First-principles data

NpO2F2 [R-3m] / r²SCAN+rVV10 / V_zz at the O nucleus 0.61 ×10²¹ V/m² / EFG asymmetry parameter η at the O site 0.12 / O NQCC (absolute value) 0.378 MHz / highest nuclear quadrupole resonance frequency of oxygen 0.113 MHz / V_zz at the F nucleus -6.19 ×10²¹ V/m² / EFG asymmetry parameter η at the F site 0.02